AlGaP2(11-20) slab (#156), d_slab = 9.7 Å by GGA-PBE => ionization energy 5.61 eV
CdPbSSe(11-20) slab (#160), d_slab = 4.1 Å by HSE06@PBE => ionization energy 5.60 eV
SnSiO4 (I-4), (100) surface, 10.5 Å film by GGA-PBEsol => ionization energy 7.99 eV
Sc3Al2N5(010) slab (#71), d_slab = 8.9 Å by GGA-PBE => ionization energy 3.90 eV
PbS, thin (110)-oriented layer, ca. 8 Å thick, outermost lead exchanged for zinc by DFT-LDA => ionization energy 5.78 eV
In2AlP3(10-10) slab (#164), d_slab = 6.6 Å by GGA-PBE => ionization energy 4.18 eV
Hf3Se5Te, sheet by HSE => ionization energy 5.58 eV
SnGeTe2(110) slab (#123), d_slab = 6.1 Å by WC => ionization energy 4.07 eV